Calculated properties

compound; space group; case; method; density of electronic states g(E) within roughly 0.2 eV on either side of the Fermi level [states/eV per atom]
BaRh2In; R-3m, No. 166; (10-10) facet, film 8.0 angstroms in thickness; MS-PBEl; 0.593